First-principles data

| Formula | System | Theory | Remark | Result |
|---|---|---|---|---|
| wurtzite Al0.75Sc0.25N with Si on 6.25% of the cation sites and compensating vacancies on 2.08% of the cation sites | (0001) film at +3% biaxial strain, one quasi-random Al32Sc12Si3N48 cell, single domain | LDA | not checked against measurements | elastic constant C11 290 GPa; elastic constant C12 128 GPa; elastic constant C13 123 GPa; elastic constant C33 122 GPa; elastic constant C44 118 GPa |
| charge-compensated Mo-doped polar orthorhombic HfO2 (Pca2_1) with Mo on 12.5% and vacancies on 6.25% of the cation sites | no applied stress, random alloy modelled by one Hf26Mo4O64 SQS, single-domain, axis convention: 1 the longest axis, 3 parallel to P on the fluorite-referenced branch | PBEsol | not checked against measurements | elastic constant C11 221 GPa; elastic constant C22 297 GPa; elastic constant C33 308 GPa; elastic constant C23 94 GPa; elastic constant C13 58 GPa; elastic constant C12 87 GPa |
| polar o-Hf0.5Zr0.5O2 co-doped on the cation sublattice with Ga (3.12%) and Ta (3.12%) | no applied stress, random alloy modelled by one Hf15Zr15GaTaO64 SQS, single-domain, axis convention: 1 the longest axis, 3 parallel to P on the fluorite-referenced branch | PBEsol | not checked against measurements | elastic constant C11 355 GPa; elastic constant C22 379 GPa; elastic constant C33 375 GPa; elastic constant C23 126 GPa; elastic constant C13 107 GPa; elastic constant C12 137 GPa |
| polar orthorhombic ZrO2 (space group Pca2₁) | (011) film with ε_xx = ε_yy = +2% in the film plane, monodomain, index 1 for the long axis, index 3 for the polarization direction relative to fluorite | r2SCAN+rVV10 | not checked against measurements | elastic constant C11 276 GPa; elastic constant C22 354 GPa; elastic constant C33 356 GPa; elastic constant C23 109 GPa; elastic constant C13 69 GPa; elastic constant C12 98 GPa |
| calcium- and hafnium-codoped wurtzite AlN, with 16.7% and 16.7% of cation sites occupied, respectively | (0001) film, ε_xx = ε_yy = -1%, single SQS cell (Al32Ca8Hf8N48), single ferroelectric domain | r2SCAN | not checked against measurements | elastic constant C11 280 GPa; elastic constant C12 134 GPa; elastic constant C13 116 GPa; elastic constant C33 243 GPa; elastic constant C44 77 GPa |
| wurtzite-structure AlN with 25% of its cation sites occupied by Sc | (0001) film, ε_xx = ε_yy = -1%, single SQS cell (Al36Sc12N48), single ferroelectric domain | r2SCAN+rVV10 | not checked against measurements | elastic constant C11 344 GPa; elastic constant C12 159 GPa; elastic constant C13 132 GPa; elastic constant C33 275 GPa; elastic constant C44 100 GPa |
| polar Pca2₁ phase of ZrO2 with 9.38 cat.% Ce | no applied stress, random alloy modelled by one Zr29Ce3O64 SQS, single-domain, axis convention: 1 the longest axis, 3 parallel to P on the fluorite-referenced branch | r2SCAN | not checked against measurements | elastic constant C11 333 GPa; elastic constant C22 378 GPa; elastic constant C33 373 GPa; elastic constant C23 130 GPa; elastic constant C13 105 GPa; elastic constant C12 132 GPa |
| polar orthorhombic (Pca21) HfO2 with La on 6.25% of the cation sites and compensating vacancies on 1.56% of the O sites | (111) layer strained biaxially by -3%, random alloy modelled by a single Hf30La2O63 SQS, no domain walls, long axis as 1 and polarization direction as 3, fluorite taken as the nonpolar reference | r2SCAN | not checked against measurements | elastic constant C11 396 GPa; elastic constant C22 394 GPa; elastic constant C33 404 GPa; elastic constant C23 140 GPa; elastic constant C13 135 GPa; elastic constant C12 161 GPa |